Computed values

Formula  Symmetry  Case  Theory  Remark  Result
CaCuO2  P4/mmm, tetragonal  temperature: 300  Boltzmann equation in PET-OMat, on a structure that the potential relaxed and DFT didn't  without scattering by spins  mean lattice thermal conductivity at 300 K by the Boltzmann equation in a learned potential 6.93 W/(m K); lattice thermal conductivity in its best direction at 300 K by the Boltzmann equation in a learned potential 8.26 W/(m K); lattice thermal conductivity in its worst direction at 300 K by the Boltzmann equation in a learned potential 4.29 W/(m K); ratio of the best direction's lattice thermal conductivity to the worst's at 300 K by the Boltzmann equation in a learned potential 1.93; mean lattice thermal conductivity with one isotope of each element at 300 K by the Boltzmann equation in a learned potential 7.00 W/(m K); lattice thermal conductivity along a at 300 K by the Boltzmann equation in a learned potential 8.26 W/(m K)
InY3  P63/mmc, hexagonal  temperature: 300  Boltzmann equation in PET-OMat, on a structure that the potential relaxed and DFT didn't  without scattering by electrons or spins; metallic, and in good metals electrons carry most of the heat; the lattice part leaves out scattering by electrons, so may be too high  mean lattice thermal conductivity at 300 K by the Boltzmann equation in a learned potential 1.26 W/(m K); lattice thermal conductivity in its best direction at 300 K by the Boltzmann equation in a learned potential 1.53 W/(m K); lattice thermal conductivity in its worst direction at 300 K by the Boltzmann equation in a learned potential 1.12 W/(m K); ratio of the best direction's lattice thermal conductivity to the worst's at 300 K by the Boltzmann equation in a learned potential 1.37; mean lattice thermal conductivity with one isotope of each element at 300 K by the Boltzmann equation in a learned potential 1.26 W/(m K); lattice thermal conductivity along a at 300 K by the Boltzmann equation in a learned potential 1.12 W/(m K)
IMoS  F-43m, cubic  temperature: 300  Boltzmann equation in PET-MAD, on a structure that the potential relaxed and DFT didn't  -  mean lattice thermal conductivity at 300 K by the Boltzmann equation in a learned potential 3.55 W/(m K); lattice thermal conductivity in its best direction at 300 K by the Boltzmann equation in a learned potential 3.55 W/(m K); lattice thermal conductivity in its worst direction at 300 K by the Boltzmann equation in a learned potential 3.55 W/(m K); ratio of the best direction's lattice thermal conductivity to the worst's at 300 K by the Boltzmann equation in a learned potential 1.00; mean lattice thermal conductivity with one isotope of each element at 300 K by the Boltzmann equation in a learned potential 3.58 W/(m K); mean width of the phonons, as a share of their frequency, at 300 K by the Boltzmann equation in a learned potential 1.29 %
PdSnS  P213  temperature: 300  Boltzmann equation in PET-MAD, on a structure that the potential relaxed and DFT didn't  -  mean lattice thermal conductivity at 300 K by the Boltzmann equation in a learned potential 12.61 W/(m K); lattice thermal conductivity in its best direction at 300 K by the Boltzmann equation in a learned potential 12.61 W/(m K); lattice thermal conductivity in its worst direction at 300 K by the Boltzmann equation in a learned potential 12.61 W/(m K); ratio of the best direction's lattice thermal conductivity to the worst's at 300 K by the Boltzmann equation in a learned potential 1.00; mean lattice thermal conductivity with one isotope of each element at 300 K by the Boltzmann equation in a learned potential 13.05 W/(m K); mean width of the phonons, as a share of their frequency, at 300 K by the Boltzmann equation in a learned potential 0.69 %